Calculations on solute Os atoms in orthorhombic MoN (space group Pnma) (Δμ_i ≤ 0 and vacancy E_f ≥ 0 as the only bounds on the rich limits, no limits from other compounds) with PBEsol on r²SCAN geometries (remark: the same calculation in r2SCAN missed its lab check; the perfect host can distort, which makes this less sure; this route is in doubt) yield a Mo-rich equilibrium activation enthalpy of diffusion via V_Mo, with its most stable site as the zero of energy of 4.00 eV and an equilibrium E_a for Mo-vacancy-assisted diffusion from the ground-state site, N-rich of 2.93 eV.

Calculations on solute Co atoms in cubic Mo3Si (space group Pm-3n) (Δμ_i ≤ 0 and vacancy E_f ≥ 0 as the only bounds on the rich limits, no limits from other compounds) with optB86b-vdW on r²SCAN geometries (remark: the same calculation in r2SCAN missed its lab check; this route is in doubt) yield a Mo-rich equilibrium activation enthalpy of diffusion via V_Mo, with its most stable site as the zero of energy of 4.76 eV and an equilibrium E_a for Mo-vacancy-assisted diffusion from the ground-state site, Si-rich of 3.47 eV.